Within DFT-PBE, ZrGe$_{3}$O$_{8}$ in No. 21 (under biaxial strain of +1% in the (001) plane, other dimensions fixed) is found to have a mean nearest-neighbour distance of 1.944 Å, a d$_{min}$(Ge–first shell) of 1.911 Å and a longest center-to-vertex distance in the Ge coordination polyhedron of 2.017 Å.

trigonal Se in No. 154 (under biaxial strain of +2% in the (11$\bar{2}$0) plane, other dimensions fixed) was studied in PBE+D3(BJ), where its mean nearest-neighbour distance equals 2.445 Å, its d$_{min}$(Se–first shell) equals 2.444 Å and its longest center-to-vertex distance in the Se coordination polyhedron equals 2.449 Å.

Within DFT-r2SCAN, TiMo$_{3}$CN$_{3}$ in No. 156 (under biaxial strain of +1.6% in the (0001) plane, other dimensions fixed) is found to have a mean nearest-neighbour distance of 2.175 Å, a d$_{min}$(Mo–first shell) of 2.155 Å and a longest center-to-vertex distance in the Mo coordination polyhedron of 2.269 Å.

alpha-Si$_{3}$N$_{4}$ (-1.5% strain along [0001], no Poisson relaxation) was studied in DFT-PBEsol, where its mean nearest-neighbour distance equals 1.723 Å, its d$_{min}$(Si–first shell) equals 1.716 Å and its longest center-to-vertex distance in the Si coordination polyhedron equals 1.743 Å.

Within DFT-PBEsol, HfNbC$_{2}$ in No. 123 (under biaxial strain of +4.5% in the (001) plane, other dimensions fixed) is found to have a mean nearest-neighbour distance of 2.258 Å, a d$_{min}$(Hf–first shell) of 2.258 Å and a longest center-to-vertex distance in the Hf coordination polyhedron of 2.365 Å.

SnCdO$_{2}$ in No. 99 (lattice fixed to that of SnZnO$_{2}$) was studied in PBE+D3(BJ), where its mean nearest-neighbour distance equals 2.199 Å and its average of the 4 shortest interatomic distances from the Cd site equals 2.244 Å.

ScAl2B3N6 in P-6m2 (on the lattice of GaAl2B3N6) was studied in r2SCAN+D3(BJ), where its mean nearest-neighbour distance equals 1.666 Å and its average of the 3 shortest interatomic distances from the Sc site equals 1.661 Å.

SiO2 in C2221 (+2% biaxial strain in the (001) plane, other dimensions held) was studied in DFT-r2SCAN, where its mean nearest-neighbour distance equals 1.608 Å, its d$_{min}$(O–first shell) equals 1.602 Å and its longest center-to-vertex distance in the O coordination polyhedron equals 1.614 Å.

Within PBE+D3(BJ), aluminium chloride in #12 (+1% uniaxial deformation along [010], cell otherwise fixed) is found to have a mean nearest-neighbour distance of 2.330 Å, a d$_{min}$(Cl–first shell) of 2.328 Å and a longest center-to-vertex distance in the Cl coordination polyhedron of 2.336 Å.

Within DFT-PBEsol, K2AgFeF6 in Fm-3m (on the lattice of K2AgTlF6) is found to have a mean nearest-neighbour distance of 2.272 Å and an average of the 6 shortest interatomic distances from the Fe site of 1.981 Å.

RuIrCo in No. 44 (-2.4% strain along [001], no Poisson relaxation) was studied in DFT-PBE, where its mean nearest-neighbour distance equals 2.556 Å, its d$_{min}$(Co–first shell) equals 2.570 Å and its longest center-to-vertex distance in the Co coordination polyhedron equals 2.676 Å.

Within DFT-PBEsol, InAs in No. 225 (lattice fixed to that of InSb) is found to have a mean nearest-neighbour distance of 3.019 Å and an average of the 6 shortest interatomic distances from the As site of 3.019 Å.

orthorhombic ZnGeN2 in Pna21 (+3% shear strain between [001] and [010]) was studied in DFT-PBEsol, where its mean nearest-neighbour distance equals 1.899 Å, its d$_{min}$(N–first shell) equals 1.851 Å and its longest center-to-vertex distance in the N coordination polyhedron equals 2.040 Å.

WMo in No. 38 (+1.5% strain along [010], no Poisson relaxation) was studied in DFT-PBEsol, where its mean nearest-neighbour distance equals 2.731 Å, its d$_{min}$(W–first shell) equals 2.729 Å and its longest center-to-vertex distance in the W coordination polyhedron equals 2.739 Å.

K$_{2}$TaNbO$_{6}$ in No. 225 (under biaxial strain of -2.4% in the (001) plane, other dimensions fixed) was studied in DFT-PBE, where its mean nearest-neighbour distance equals 2.133 Å, its d$_{min}$(K–first shell) equals 2.777 Å and its longest center-to-vertex distance in the K coordination polyhedron equals 2.811 Å.

Within DFT-PBE, bunsenite (NiO) (under biaxial strain of -3% in the (110) plane, other dimensions fixed) is found to have a mean nearest-neighbour distance of 2.043 Å, a d$_{min}$(O–first shell) of 2.043 Å and a longest center-to-vertex distance in the O coordination polyhedron of 2.075 Å.

A freestanding sheet of CdPbO$_{2}$ was studied in DFT-PBE, where its mean nearest-neighbour distance equals 2.262 Å, its height difference Δz between the highest and lowest atoms equals 1.704 Å, its unit cell dimension a equals 4.261 Å and its average of the 4 shortest interatomic distances from the Cd site equals 2.219 Å.

Within DFT-PBEsol, AuYTe$_{2}$ in No. 156 (lattice fixed to that of AuBiTe$_{2}$) is found to have a mean nearest-neighbour distance of 2.865 Å and an average of the 4 shortest interatomic distances from the Y site of 2.907 Å.

Within DFT-PBEsol, WTiO$_{4}$ in No. 65 (strained +4.5% in shear between [010] and [100]) is found to have a mean nearest-neighbour distance of 1.970 Å, a d$_{min}$(W–first shell) of 1.954 Å and a longest center-to-vertex distance in the W coordination polyhedron of 2.014 Å.

ZnSe in P63mc (on the lattice of MnSe) was studied in DFT-PBE, where its mean nearest-neighbour distance equals 2.563 Å and its average of the 4 shortest interatomic distances from the Zn site equals 2.572 Å.

Ti$_{2}$Ga$_{6}$C in No. 225 was studied in DFT-PBEsol (remark: doubtful), where its mean nearest-neighbour distance equals 2.285 Å.

Within DFT-r2SCAN, In$_{2}$AlP$_{2}$Sb in No. 44 (+2% strain along [001], no Poisson relaxation) is found to have a mean nearest-neighbour distance of 2.552 Å, a d$_{min}$(Al–first shell) of 2.455 Å and a longest center-to-vertex distance in the Al coordination polyhedron of 2.652 Å.

In2AlGaO6 in R3 (+2.25% shear strain between [1-100] and [0001]) was studied in DFT-PBEsol, where its mean nearest-neighbour distance equals 1.954 Å, its d$_{min}$(Al–first shell) equals 1.884 Å and its longest center-to-vertex distance in the Al coordination polyhedron equals 2.016 Å.

Within DFT-PBE, rhombohedral Al$_{4}$C$_{3}$ (under biaxial strain of +3% in the (0001) plane, other dimensions fixed) is found to have a mean nearest-neighbour distance of 2.004 Å, a d$_{min}$(C–first shell) of 1.938 Å and a longest center-to-vertex distance in the C coordination polyhedron of 2.232 Å.

Ru$_{7}$Ni$_{3}$ in No. 38 (under biaxial strain of +1.6% in the (100) plane, other dimensions fixed) was studied in DFT-PBE, where its mean nearest-neighbour distance equals 2.615 Å, its d$_{min}$(Ni–first shell) equals 2.565 Å and its longest center-to-vertex distance in the Ni coordination polyhedron equals 2.733 Å.

Within DFT-r2SCAN, Hf$_{5}$ZrCN$_{5}$ in No. 8 (-2.4% strain along [001], no Poisson relaxation) is found to have a mean nearest-neighbour distance of 2.227 Å, a d$_{min}$(Hf–first shell) of 2.202 Å and a longest center-to-vertex distance in the Hf coordination polyhedron of 2.308 Å.

Within DFT-PBE, a freestanding sheet of TiSnTeSSe$_{2}$ (+0.5% equibiaxial in-plane strain) is found to have a mean nearest-neighbour distance of 2.575 Å, a height difference Δz between the highest and lowest atoms of 3.647 Å, a d$_{min}$(Ti–first shell) of 2.317 Å and a longest center-to-vertex distance in the Ti coordination polyhedron of 2.939 Å.

Within DFT-PBEsol, Ba$_{2}$TiPbO$_{6}$ in No. 87 (lattice fixed to that of Ba$_{2}$ZrPbO$_{6}$) is found to have a mean nearest-neighbour distance of 2.204 Å and an average of the 6 shortest interatomic distances from the Ti site of 2.000 Å.

Within DFT-PBE, Sc3InN4 in Pm-3m (-2.4% biaxial strain in the (001) plane, other dimensions held) is found to have a mean nearest-neighbour distance of 2.231 Å, a d$_{min}$(Sc–first shell) of 2.231 Å and a longest center-to-vertex distance in the Sc coordination polyhedron of 2.286 Å.

Ga$_{3}$P$_{2}$As in No. 164 (lattice fixed to that of In$_{3}$P$_{2}$As) was studied in DFT-r2SCAN, where its mean nearest-neighbour distance equals 2.695 Å and its average of the 6 shortest interatomic distances from the Ga site equals 2.788 Å.

Within PBE+D3(BJ), HgGeN2 in P-6m2 (on the lattice of HgSiN2) is found to have a mean nearest-neighbour distance of 1.980 Å and an average of the 3 shortest interatomic distances from the Ge site of 1.980 Å.

ZrCl3 in P63/mcm (+1.6% biaxial strain in the (0001) plane, other dimensions held) was studied in r2SCAN+D3(BJ), where its mean nearest-neighbour distance equals 2.546 Å, its d$_{min}$(Zr–first shell) equals 2.546 Å and its longest center-to-vertex distance in the Zr coordination polyhedron equals 2.546 Å.